{"compound": "tantalum diselenide", "space_group": "P-6m2", "method": "DFT (r2SCAN)", "width of the transparency window above the lowest plasmon [eV]": 0.44, "energy width of the hyperbolic regime [eV]": 0.30, "C* value in CIELAB colour space": 8, "CIE L*": 60, "color coordinate a*": -2, "b*": -7}
{"compound": "RbBa3Ca12Nb16O48", "space_group": "Pmmm", "method": "DFT (r2SCAN)", "width of the transparency window above the lowest plasmon [eV]": 2.73, "energy width of the hyperbolic regime [eV]": 0.00, "C* value in CIELAB colour space": 73, "CIE L*": 40, "color coordinate a*": 69, "b*": 23}
{"compound": "Mg4Ni4GeSb3", "space_group": "P-43m", "method": "r2SCAN+rVV10", "width of the transparency window above the lowest plasmon [eV]": 0.00, "energy width of the hyperbolic regime [eV]": 0.00, "C* value in CIELAB colour space": 24, "CIE L*": 65, "color coordinate a*": 21, "b*": 13}
{"compound": "La2Nd2O5", "space_group": "C2/m", "method": "DFT (r2SCAN)", "width of the transparency window above the lowest plasmon [eV]": 0.13, "energy width of the hyperbolic regime [eV]": 0.53, "C* value in CIELAB colour space": 23, "CIE L*": 45, "color coordinate a*": 20, "b*": 11}
{"compound": "La4Se4I", "space_group": "I4/m", "method": "r2SCAN+rVV10", "width of the transparency window above the lowest plasmon [eV]": 0.05, "energy width of the hyperbolic regime [eV]": 0.00, "C* value in CIELAB colour space": 8, "CIE L*": 45, "color coordinate a*": -3, "b*": 8}
{"compound": "K2MgSb", "space_group": "P4/nmm", "method": "DFT (r2SCAN)", "width of the transparency window above the lowest plasmon [eV]": 0.53, "energy width of the hyperbolic regime [eV]": 0.63, "C* value in CIELAB colour space": 8, "CIE L*": 50, "color coordinate a*": 5, "b*": -6}
{"compound": "Li2ZnGa", "space_group": "F-43m", "method": "DFT (r2SCAN)", "width of the transparency window above the lowest plasmon [eV]": 0.27, "energy width of the hyperbolic regime [eV]": 0.00, "C* value in CIELAB colour space": 50, "CIE L*": 72, "color coordinate a*": 48, "b*": 15}
{"compound": "SrLaC4", "space_group": "Imma", "method": "DFT (r2SCAN)", "width of the transparency window above the lowest plasmon [eV]": 0.33, "energy width of the hyperbolic regime [eV]": 0.12, "C* value in CIELAB colour space": 47, "CIE L*": 38, "color coordinate a*": 45, "b*": 14}